Calculated properties

compound; space group; case; theory; remark; result
adsorbed O2 on tetragonal MoSi2(112) (Si termination, 12.1 O/nm² preadsorbed); -; surface cell area 1.24 nm²; rev-vdW-DF2; "this method missed its lab check on clean surfaces; the surface itself rearranges; it may split as it lands; the layer has a lower arrangement that the search missed; may include a further rebuilding of the surface"; adsorption energy (negative if bound) -2.92 eV
a regular Si-O bond near the interface of SiO2 on the polar faces of GaN; -; 1.3 Å into the amorphous SiO2 from interface 1, the Ga face, (0001), of GaN against SiO2, total charge 0, reaction: Si-O + H2O → Si-OH + H-O; r2SCAN+rVV10 + transition-state theory with a kT/h prefactor; "one path at one site in one model; an end point may not be fully relaxed; more than one step, with one saddle converged; the products have a lower arrangement; not checked against measurements"; "log10 of the zero-point-corrected reverse rate per second (at 125 °C) -13.2; log10 of the zero-point-corrected reverse rate per second (at 400 °C) -2.3"
gaseous Ru(NH3); -; name: ammineruthenium; ωB97M-V//ωB97X-D3(BJ); -; "Ru 5s share of the extra electron's orbital in the fragmented anion 96 %; root-mean-square radius of the extra electron's orbital in the fragmented anion 2.6 Å"
CaSi; Cmcm; interstitial Ca; r²SCAN; "not checked against measurements; uses lower magnetic states in which it wasn't relaxed"; "migration volume (along a) 8.8 Å³; Vineyard attempt frequency (along a) 2.0 THz; magnitude of the saddle's imaginary frequency (along a) 2.8 THz"
the second transition state in the aqueous cleavage of the Sn-N bond of Sn(OH)3-NHSn(OH)3 (a cluster model of the oxidised surface of a nitride of Sn) by H2O2 (keeping its O-O bond); -; "3 further explicit waters, etchant at 1 mol/L, a path on which the metal first binds the new group; at this point: Sn-N breaks"; B3LYP-D4/C-PCM; -; "Sn-N distance (bond to the leaving group) 3.286 Å; magnitude of the imaginary frequency 98 cm-1"
Σ21 (4-21)[11-2] symmetric tilt grain boundary in bcc Mo; -; -; RPBE; not checked against measurements; work of separation 3.84 J/m²
amorphous mixed oxide of indium, gallium and zinc in the atomic proportions 5:1:3; -; In atom (bonded to 6 O at 2.11 to 2.33 Å), no defects, quench #4; r²SCAN; "such values missed their lab check, which had only other elements; a learned potential made the glass"; "quadrupole coupling C_Q of ¹¹⁵In 222 MHz; field-gradient asymmetry η 0.60"
single-silanol-terminated (101) surface of α-cristobalite SiO2 with a hydroxyl density of 4.9 nm⁻²; -; "etch step (*O)3HfF + HCl(g) → (*O)2HfClF···*OH (HCl adding across the Hf-O back bond; Hf in place of the reacting Si atom), 1.63 nm² surface cell"; r2SCAN+rVV10; -; "length of the new Hf-Cl bond in the product 2.45 Å; length of the new O-H bond in the product 0.98 Å"
zirconium nitride (ZrN); Fm-3m, #225; platinum on the nitrogen site, rich limits from the elemental reference phases or the onset of spontaneous vacancy formation, neglecting secondary compound phases; optB86b-vdW on r2SCAN geometries; not checked against measurements; "solution energy (Zr-rich, Pt from bulk Pt) 2.28 eV; solution energy (N-rich, Pt from bulk Pt) 5.10 eV"
wurtzite CoO(0001) with 5.7 bridging OH per nm² (a model of native cobalt oxide); -; "HfCl4 adsorbed on a full inhibitor layer of aniline (bound by aniline + OH* → C6H6N* + H2O; 3.6 per nm²), 1.40 nm² supercell"; HSE06-D3(BJ)//r2SCAN+rVV10; "not checked against measurements; includes a rearrangement of the surface"; molecular adsorption energy (negative if bound) -2.67 eV
extra Ca atom in amorphous sp²-bonded BN; -; q = 0, cell-to-cell mean; r²SCAN; "the glass is a bond-switching model; the guest binds to a flaw of the glass in some cells"; "Bader charge of Ca (at the start of migration) 1.57 e; net spin moment (at the start of migration) 0 μB; distance from Ca to its nearest atom (at the start of migration) 2.34 Å; strain energy of the glass (at the start of migration) 1.71 eV"
polar Pca2₁ phase of Hf0.5Zr0.5O2 with 12.5 cat.% La and compensating vacancies on 3.12% of O sites; -; (111) film, +2% biaxial strain, Hf14Zr14La4O62 SQS cell, single domain, axis 1 = long axis, axis 3 ∥ P (fluorite reference); r2SCAN+rVV10; "not checked against measurements; the polar phase is strongly distorted"; "elastic constant C44 67 GPa; elastic constant C55 51 GPa; elastic constant C66 66 GPa"
reaction Rh(acac)(CO)2* → Rh(CO)2* + acac* on Rh(111) precovered with 5.1 H per nm²; -; 1.57 nm² cell, acac: acetylacetonate; harmonic transition-state theory on rev-vdW-DF2; "this method missed its lab check on clean surfaces' barriers; DFT didn't follow the whole path; may be too fast, as any rise to the separated fragments isn't counted"; "log10 of the forward rate constant in s⁻¹ (200 °C) 2.7; log10 of the forward rate constant in s⁻¹ (300 °C) 4.5; log10 of the forward rate constant in s⁻¹ (400 °C) 5.9; log10 of the reaction probability per collision from the gas (300 °C, if the layer doesn't block it) 0.0"
Si(110), with one H on each top Si atom; -; etch step H2O2(g) → H2O (near the surface, with no covalent bond to it) + O (on the site's own Si and its neighbour Si), with the surface's Si-Si parted (the first reaction of H2O2 near the Si-Si back bond of (*Si)(*SiH)2Si(OH)), 1.25 nm² cell; RPBE//r2SCAN+rVV10; "r2SCAN+rVV10 missed its lab check on barriers; another bond may react more easily"; "activation barrier (from the adsorbed state) 0.76 eV; transition-state energy (relative to the separated reactants) 0.73 eV; reverse barrier 5.06 eV"
hydrolytic cleavage of the silicon–oxygen bond of the SiO2 model compound SiF3-OSiH3 facilitated by aqueous NH3; -; 3 additional explicit water molecules, 1 M etchant, associative mechanism; PBE0-D3(BJ)/SMD//B3LYP-D4; this method missed its lab check; "Gibbs energy of the fourth intermediate relative to the separated reactants (adduct, 25 °C) 11.1 kJ/mol; Gibbs energy of the product complex relative to the separated reactants (25 °C) -30.2 kJ/mol"
gas-phase reaction InMe2(NHiPr) → InMe2(NH2) + propene; -; -; ωB97M(2)//PBE0-D3(BJ); not checked against measurements; reaction enthalpy at 298 K 67.1 kJ/mol
O interstitial in amorphous InGaZnO4; -; peroxide when q = 0, with d(O–Ga) = 1.95, 2.16 Å for one O, d(O–Zn) = 1.99 Å and d(O–Ga) = 2.03 Å for the other; HISS; "a learned potential made the glass; not checked against measurements, and a related check on crystals missed; a single hole may be bound too weakly; one site in one model; includes a lasting rearrangement of the glass"; "transition level below conduction band (0/-1) 0.10 eV; transition level below conduction band (-1/-2) 1.56 eV; transition level above valence band (0/-1) 3.46 eV; transition level above valence band (-1/-2) 1.99 eV"
gas-phase DEA reaction e⁻ + BiBr → Bi⁻ + Br; -; -; ωB97M-V//ωB97X-D3(BJ); not checked against measurements; thermochemical threshold energy at 0 K 1.46 eV
amorphous mixed oxide of indium, gallium and zinc in the atomic proportions 1:4:1; -; "O atom (neighbours Ga at 1.86 Å (which has 3 O), Ga at 1.90 Å (5 O), Ga at 1.90 Å (4 O); 2.12 Å from the defect) at an O vacancy (charge +1; the missing O was bonded to 3 Ga; nearest metals Ga at 1.6 Å, Ga at 1.8 Å, Ga at 2.4 Å, Ga at 3.6 Å and Ga at 3.7 Å)"; HSE06 on r2SCAN geometries; "not checked against measurements; a learned potential made the glass; this form is never the stable one in HSE06"; "isotropic ¹⁷O hyperfine coupling -70.5 MHz; principal ¹⁷O hyperfine value (smallest in size) -59.2 MHz; principal ¹⁷O hyperfine value (middle in size) -59.9 MHz; principal ¹⁷O hyperfine value (largest in size) -92.3 MHz"
yttrium copper antimonide (YCuSb2); P4/nmm, #129; relaxed using the r2SCAN functional; LAK + Boltzmann transport with a constant relaxation time; "the same calculation in r2SCAN missed its lab check on Hall coefficients for a constant mean free path; the mean Hall coefficient's sign depends on the scattering that is assumed; so anisotropic that a polycrystal's value can lie far from the mean"; "ordinary weak-field Hall coefficient at 295 K (negative if electron-like) (field along a) -4.69 ×10⁻¹⁰ m³/C; ordinary weak-field Hall coefficient at 295 K (negative if electron-like) (field along c) 1.10 ×10⁻¹⁰ m³/C; ordinary weak-field Hall coefficient at 295 K (negative if electron-like) (averaged over directions) -2.76 ×10⁻¹⁰ m³/C"
polar Pca2₁ phase of Hf0.5Zr0.5O2 with 12.5 cat.% Lu and compensating vacancies on 3.12% of O sites; -; zero stress, single Hf14Zr14Lu4O62 SQS, homogeneous polarization switching via the tetragonal phase; HSE06 on r2SCAN+rVV10 geometries; -; calculated band gap (at the transition state) 5.40 eV
reaction Zr(N(CH3)2)4* → Zr(N(CH3)2)3* + N(CH3)2* on Si-terminated ZrSi2(021) (axes c < a < b); -; -; r2SCAN+rVV10//rev-vdW-DF2; the same calculation in rev-vdW-DF2 missed its lab check; "activation barrier from the adsorbed reactant 0.35 eV; energy of the transition state relative to the gas-phase reactant -2.22 eV"
bare monoclinic ZrO2(-111); -; -; PBEsol ΔSCF on r2SCAN+rVV10 geometries; its lab check passed, but had no case like this; core-level O 1s binding energy (interior line, about 4 Å deep, from the vacuum level, calibrated to one measured line) 535.34 eV
single Cu atom on freestanding 1H-TaS2 monolayer with an S divacancy formed by removing the top and bottom S atoms of one column; -; -; rev-vdW-DF2; not checked against measurements; barrier to pass through the sheet from where it lands 0.90 eV